[r2SCAN+SOC] CaMgIn [P4/nmm], Sn substituting for Mg, 1 in 16: DOS near E_F (about ±0.4 eV) = 0.454 states/eV per atom
[r2SCAN+SOC] tetragonal Y5RuIr4 [P4/mmm], (110) facet, d_slab = 7.2 Å: electron work function = 3.86 eV
[LDA] GeSSe, As substituting for Se in a sheet, 5.56% As (remark: doubtful): electron work function = 4.30 eV
[vdW-DF] monoclinic TiMnSe4 [C2/m], 2D slab, 1-layer-thick film: electron work function = 5.41 eV
[r²SCAN] Cs2ThCl6 [Fm-3m]: formation energy from the elements = -2.49 eV atom⁻¹; vs measured: Cs2ThCl6 (P-3m1): formation enthalpy -508.7 kcal/mol (298 K, solution calorimetry)
[HSE] monoclinic In2HfSiO7 [Cm], (010) facet, d_slab = 4.4 Å: average distance from each atom to its closest neighbor = 1.833 Å, extent of the slab's atomic coordinates along the surface normal = 3.416 Å, shortest interatomic distance = 1.617 Å
[r²SCAN] cubic TaFeRhZn [F-43m], (110) facet, d_slab = 10.6 Å: electron work function = 4.77 eV
[mBEEF] rhombohedral CaS2C2O6F6 [R-3], 2D slab, 1-layer-thick film: E_vac − E_VBM = 8.64 eV